compound  system  functional  remark  Bader charge of Nb (at rest) [e]  Bader volume of Nb (at rest) [Å³]  magnetic moment of Nb (at rest) [μB]  distance from Nb to its nearest atom (at rest) [Å]
added Nb atom in a-TaC  relaxation started from the biggest holes in the network, averaged over sites  DFT (r2SCAN)  a learned potential made the glass  1.29  13.7  0  2.17